First-principles data

With vdW-DF2, we obtain for Au9CuAg2 (No. 65) (remark: doubtful: it includes the strain energy of another functional's geometry) a ΔH_f of 0.13 eV/atom. With r2SCAN, we obtain for Au7Cu2In2 (No. 71) (+3% biaxial strain in the (001) plane, other dimensions held) a ⟨d_NN⟩ of 2.795 Å, a minimum distance from In to its nearest neighbors of 2.857 Å and a longest In–neighbour distance in the first coordination sphere of 3.265 Å. With LDA, we obtain for ordered Cd0.5Zn0.5S (No. 156) (+1% biaxial strain in the (0001) plane) an average volume per atom of 21.7 Å³ per atom. Calculations on In2Ga5PBi6 (No. 160) with PBEsol yield a ΔH_f of 0.07 eV/atom.